Calculations on YMo₄Cu₃O₁₂ (space group Im3̄, cubic) with DFT (r2SCAN) yield an isotropic Poisson ratio (VRH) of 0.357, a polycrystalline P-wave velocity of 6.968 km/s, a polycrystalline shear wave velocity of 3.289 km/s and an elastic Debye temperature θD of 500.2 K.

Calculations on NpSi₃ (space group P4/mmm, tetragonal) (under biaxial strain of +2.4% in the (001) plane, other dimensions fixed) with PET-OMat-S (machine-learned potential) yield a strain-induced change in total energy of 12.63 meV atom⁻¹ and an avg. in-plane stress (+ = tension) of 4.779 GPa.